Computed values

Formula & Space group & Case & Functional & Remark & Electron band mass [m_e] & experiment \\
\hline
ordered In0.25Ga0.75Se & Cm, monoclinic & - & PBE+D3 & - & 0.09 & - \\
Mg5Cd2Se7 & Immm, orthorhombic & - & MS2 & - & 0.35 & - \\
Sb2ScFeO6 & R3m, rhombohedral & - & GGA-PBEsol & not the ground state; doubtful & 2.94 & - \\
Rb2KAsClF5 & I4mm, tetragonal & - & GGA-PBEsol & - & 1.96 & - \\
InAlS3 & R32, rhombohedral & - & r²SCAN+D4 & - & 0.17 & - \\
Li3VS4 & P-43m, cubic & - & BLYP & - & 2.54 & - \\
KLi3Nb4O12 & R3, rhombohedral & - & GGA-PBEsol & doubtful & 1.69 & - \\
Cd2In3GaS8 & C2, monoclinic & - & r2SCAN meta-GGA & - & 0.23 & - \\
orthorhombic Sb2Se3 & - & - & r²SCAN+D3(BJ) & - & 0.45 & electron mass 2.2 m_e \\
YScAlN3 & C2/c & - & GGA-PBEsol & - & 0.30 & - \\
SrZrO2 & R3m & - & r2SCAN meta-GGA & - & 1.04 & - \\
KNaNiF6 & F-43m, cubic & - & r2SCAN meta-GGA & - & 2.13 & - \\
SbPO4 & - & 2D sheet & GLLB-SC & - & 5.35 & - \\
SbAsTa2O8 & P1, triclinic & - & GGA-PBEsol & - & 1.53 & - \\
In4Si3GeO14 & R-3m, rhombohedral & - & PBE+D3(BJ) & - & 0.24 & - \\
Cd12S10TeSe & P1, triclinic & - & r2SCAN meta-GGA & - & 0.14 & - \\
In3AlTe4 & Cmcm & - & r2SCAN meta-GGA & - & 0.62 & - \\
SnGeSi8C10 & P1 & - & PBE+D3(BJ) & doubtful & 0.29 & - \\
ScAlIn2O6 & R3, rhombohedral & - & mBJ & - & 0.41 & - \\
Pb2AlTaO6 & Fm-3m, cubic & - & r2SCAN meta-GGA & - & 0.28 & - \\
hawleyite (CdS) & - & - & GGA-PBEsol & - & 0.11 & CdS (wurtzite, zincblende): electron mass 0.21 m_e (300 K) \\
Sb2S3 & R-3m, rhombohedral & 2D sheet, 3 ML & SCAN & - & 0.16 & - \\
SnZnTe2 & R3m, rhombohedral & - & DFT-LDA & doubtful: the gap is so narrow that the bands may be inverted & 0.30 & - \\
MgZn2Al2Si3N8 & Pm & - & DFT-LDA & - & 0.42 & - \\
Zn5S2Se2Te & Imm2, orthorhombic & - & GGA-PBEsol & - & 0.11 & - \\
alpha-Bi2Te3 & - & 2D sheet, 2 ML & LDA (VWN) & - & 0.08 & - \\
CdHgSb2S4Cl2 & Pmn2_1, orthorhombic & - & GGA-PBE & - & 0.40 & - \\
GaAl2PSbAs & P1, triclinic & - & PBEsol+D3 & doubtful & 0.35 & - \\
RbSnCl3 & P21/m & - & GGA-PBEsol & - & 3.06 & - \\
ordered ZnSe0.8Te0.2 & R3m, rhombohedral & - & GGA-PBEsol & - & 0.10 & - \\
ordered AlAs0.75P0.25 & P-43m, cubic & - & GGA-PBE & - & 0.31 & - \\
In3GaSe3S & Pm, monoclinic & 2D sheet, 2 ML & r²SCAN+D3(BJ) & - & 0.18 & - \\